First-principles data

a Ge dangling bond (backed by two Si and one Ge) with N in place of the Ge near the interface of SiO2 on relaxed Si0.5Ge0.5(001), 1.4 Å into the Si0.5Ge0.5 from interface 1
functional: HSE06
remark: one site in one model; one charge is only metastable; includes a wider rearrangement of the stack; this method missed its lab check
+2/+1 trap level above the Si₀.₅Ge₀.₅ valence band edge: -0.39 eV
+2/0 trap level above the Si₀.₅Ge₀.₅ valence band edge: -0.85 eV
+1/0 trap level above the Si₀.₅Ge₀.₅ valence band edge: -1.30 eV